Computed values

ScCu2GaO4 (P-3m1), uniaxial strain ε = +0.8% along [0001] / PBEsol / strain averaged over the two transverse directions: -0.286 %
Pb2SnHfO6 (R3m), uniaxial strain ε = -3% along [11-20] / PBE / strain averaged over the two transverse directions: 0.923 %
Sc2O3 (R-3c), uniaxial strain ε = -1% along [0001] / PBEsol / strain averaged over the two transverse directions: 0.240 %
Nb3W2Mo (P3m1), uniaxial strain ε = +0.8% along [11-20] / PBE / strain averaged over the two transverse directions: -0.283 %
ScGaN2 (P4/mmm), uniaxial strain ε = +1.6% along [110] / PBE / strain averaged over the two transverse directions: -0.427 %
In3GaTe2Se2 (P3m1), uniaxial strain ε = -1% along [1-100] / r2SCAN+D3(BJ) / strain averaged over the two transverse directions: 0.266 %
HfZr2TiO8 (I-4), uniaxial strain ε = +2% along [001] / PBEsol / strain averaged over the two transverse directions: -0.318 %
Sc2O2S (P63/mmc), uniaxial strain ε = +1.5% along [1-100] / PBEsol / strain averaged over the two transverse directions: -0.459 %
Na2SrSnO4 (P-6m2), -0.8% uniaxial strain along [0001] / PBE / strain averaged over the two transverse directions: 0.142 %
MoHfP2 (P-3m1), uniaxial strain ε = +3.6% along [11-20] / PBE / strain averaged over the two transverse directions: -0.895 %
Sr2ZrRuO6 (P4/mbm), uniaxial strain ε = -1% along [110] / LDA / strain averaged over the two transverse directions: 0.281 %
D022 VPt3, uniaxial strain ε = -2% along [110] / PBEsol / strain averaged over the two transverse directions: 0.568 %
Ge5Si3 (P3m1), -1% uniaxial strain along [11-20] / PBE / strain averaged over the two transverse directions: 0.181 %
KLaHf2O6 (I-42m), +1.5% uniaxial strain along [001] / PBEsol / strain averaged over the two transverse directions: -0.430 %
MnFe2Ni (P4/mmm), -1% uniaxial strain along [001] / LDA (remark: doubtful) / strain averaged over the two transverse directions: 0.326 %
ScBP2 (P-3m1), +1.5% uniaxial strain along [0001] / PBE+D3(BJ) / strain averaged over the two transverse directions: -0.311 %
Mn2Fe2PtNi5 (P4mm), uniaxial strain ε = -0.5% along [001] / PBE / strain averaged over the two transverse directions: 0.222 %
LaAlO3 (I4/mcm), uniaxial strain ε = +3% along [001] / PBE / strain averaged over the two transverse directions: -0.828 %
ZrCo6Ge3Si3 (P-6m2), uniaxial strain ε = +0.8% along [1-100] / r²SCAN / strain averaged over the two transverse directions: -0.159 %
HgZnSe2 (P3m1), uniaxial strain ε = +1.2% along [1-100] / PBEsol / strain averaged over the two transverse directions: -0.423 %
InAlO3 (R3c), uniaxial strain ε = -1% along [1-100] / PBEsol / strain averaged over the two transverse directions: 0.310 %
Pd2Si (P-62m), -2.4% uniaxial strain along [1-100] / r²SCAN / strain averaged over the two transverse directions: 1.150 %
BaMnSb2 (I4/mmm), uniaxial strain ε = +1% along [110] / PBEsol / strain averaged over the two transverse directions: -0.274 %
MoVS4 (P-6m2), uniaxial strain ε = -1% along [1-100] / PBE+D3(BJ) / strain averaged over the two transverse directions: 0.180 %
InGaAl2Sb4 (P-4m2), uniaxial strain ε = -2% along [110] / PBE / strain averaged over the two transverse directions: 0.661 %
27R-SiC (R3m), +1% uniaxial strain along [1-100] / PBEsol / strain averaged over the two transverse directions: -0.147 %
NiAgIn (P3m1), +2% uniaxial strain along [1-100] / PBEsol / strain averaged over the two transverse directions: -0.900 %
In3GaN4 (P3m1), uniaxial strain ε = -0.8% along [0001] / PBE / strain averaged over the two transverse directions: 0.213 %
Sr2RuSnO6 (I4/m), +0.5% uniaxial strain along [001] / PBEsol / strain averaged over the two transverse directions: -0.157 %
HCdOCl (P63mc), uniaxial strain ε = +1.2% along [11-20] / PBE / strain averaged over the two transverse directions: -0.461 %
Al2AsSb (P3m1), +3% uniaxial strain along [1-100] / PBE / strain averaged over the two transverse directions: -0.674 %
WC-type VN, uniaxial strain ε = +2% along [1-100] / PBEsol / strain averaged over the two transverse directions: -0.376 %